First-principles data

We ran DFT-PBEsol on TiRuPtAl (I-4m2) and found that its Debye temperature from elastic constants is 428.2 K.